Q: What does r2SCAN give for Co6Fe3AlIn2 [Immm]?
A: The Poisson's ratio (Hill average) is 0.283, the longitudinal speed of sound in a polycrystal is 5.756 km/s, the transverse speed of sound in a polycrystal is 3.166 km/s and the elastic Debye temperature is 452.4 K.

Task: estimate the PBEsol result for TaTcIrAl [F-43m, #216].
Answer: Poisson's ratio (Hill average) 0.280, longitudinal speed of sound in a polycrystal 5.653 km/s, transverse speed of sound in a polycrystal 3.127 km/s and elastic Debye temperature 423.3 K

Q: What does PBEsol give for Ca3Cu4Ga4 [I-43m]?
A: The Poisson's ratio (Hill average) is 0.318, the longitudinal speed of sound in a polycrystal is 4.633 km/s, the transverse speed of sound in a polycrystal is 2.392 km/s and the elastic Debye temperature is 300.8 K.

Q: What does PBEsol give for MnBe5Te6 [Cm, #8]?
A: The Poisson's ratio (Hill average) is 0.268, the longitudinal speed of sound in a polycrystal is 4.367 km/s, the transverse speed of sound in a polycrystal is 2.459 km/s and the elastic Debye temperature is 285.5 K.

Task: estimate the optPBE-vdW result for Ti4N [Pm-3m, #221].
Answer: Poisson's ratio (Hill average) 0.280

Task: estimate the PBEsol result for Hf3AuN [Pm-3m, #221].
Answer: Poisson's ratio (Hill average) 0.289, longitudinal speed of sound in a polycrystal 4.564 km/s, transverse speed of sound in a polycrystal 2.486 km/s and elastic Debye temperature 323.8 K

Task: estimate the PBEsol result for pyrite PdSe2.
Answer: Poisson's ratio (Hill average) 0.385, longitudinal speed of sound in a polycrystal 4.135 km/s, transverse speed of sound in a polycrystal 1.786 km/s and elastic Debye temperature 223.6 K

Q: What does PBEsol give for SrGeS3 [Pm-3m]?
A: The Poisson's ratio (Hill average) is 0.291, the longitudinal speed of sound in a polycrystal is 5.373 km/s, the transverse speed of sound in a polycrystal is 2.917 km/s and the elastic Debye temperature is 348.6 K.

Task: estimate the HSE06 result for Hf2AgS4 [Fd-3m].
Answer: Poisson's ratio (Hill average) 0.380

Task: estimate the r2SCAN result for γ′-Pt3Al.
Answer: Poisson's ratio (Hill average) 0.321, longitudinal speed of sound in a polycrystal 4.721 km/s, transverse speed of sound in a polycrystal 2.425 km/s and elastic Debye temperature 329.9 K

Task: estimate the PBEsol result for SrPtIn [P213, #198].
Answer: Poisson's ratio (Hill average) 0.386, longitudinal speed of sound in a polycrystal 2.987 km/s, transverse speed of sound in a polycrystal 1.288 km/s and elastic Debye temperature 142.2 K

Q: What does HSE06 give for Ti3Zn2O [P4132, #213]?
A: The Poisson's ratio (Hill average) is 0.248.

Task: estimate the HSE06 result for MgRh3B [Pm-3m, #221].
Answer: Poisson's ratio (Hill average) 0.260

Task: estimate the r2SCAN result for ScZr3S [Pm-3m, #221].
Answer: Poisson's ratio (Hill average) 0.264, longitudinal speed of sound in a polycrystal 6.112 km/s, transverse speed of sound in a polycrystal 3.459 km/s and elastic Debye temperature 401.5 K

Task: estimate the PBEsol result for CaZnSn [F-43m, #216].
Answer: Poisson's ratio (Hill average) 0.225, longitudinal speed of sound in a polycrystal 4.288 km/s, transverse speed of sound in a polycrystal 2.555 km/s and elastic Debye temperature 292.2 K

Task: estimate the PBEsol result for V3CrRu4 [Im-3m].
Answer: Poisson's ratio (Hill average) 0.331, longitudinal speed of sound in a polycrystal 6.455 km/s, transverse speed of sound in a polycrystal 3.248 km/s and elastic Debye temperature 460.2 K

Task: estimate the PBEsol result for CuAgAs2O4 [P1, #1] (remark: doubtful: two programs disagree under PBEsol).
Answer: Poisson's ratio (Hill average) 0.287, longitudinal speed of sound in a polycrystal 3.119 km/s, transverse speed of sound in a polycrystal 1.705 km/s and elastic Debye temperature 227.3 K

Task: estimate the HSE06 result for Hf3ZrO [Pm-3m, #221].
Answer: Poisson's ratio (Hill average) 0.247

Task: estimate the r2SCAN result for MnFeZnAl [Pmmm].
Answer: Poisson's ratio (Hill average) 0.258, longitudinal speed of sound in a polycrystal 5.624 km/s, transverse speed of sound in a polycrystal 3.214 km/s and elastic Debye temperature 450.7 K

Q: What does PBEsol give for Pd2Ni [Immm, #71]?
A: The Poisson's ratio (Hill average) is 0.348, the longitudinal speed of sound in a polycrystal is 5.150 km/s, the transverse speed of sound in a polycrystal is 2.484 km/s and the elastic Debye temperature is 350.6 K.

Q: What does PBEsol give for Nb3S [Pm-3n, #223]?
A: The Poisson's ratio (Hill average) is 0.307, the longitudinal speed of sound in a polycrystal is 5.928 km/s, the transverse speed of sound in a polycrystal is 3.131 km/s and the elastic Debye temperature is 417.2 K.

Task: estimate the PBEsol result for Ra2CaWO6 [Fm-3m, #225].
Answer: Poisson's ratio (Hill average) 0.264, longitudinal speed of sound in a polycrystal 5.002 km/s, transverse speed of sound in a polycrystal 2.834 km/s and elastic Debye temperature 379.4 K

Task: estimate the HSE06 result for MgScCu4 [F-43m, #216].
Answer: Poisson's ratio (Hill average) 0.289

Q: What does r2SCAN give for Fe9AlGa2 [P-3m1, #164]?
A: The Poisson's ratio (Hill average) is 0.361, the longitudinal speed of sound in a polycrystal is 5.588 km/s, the transverse speed of sound in a polycrystal is 2.605 km/s and the elastic Debye temperature is 380.6 K.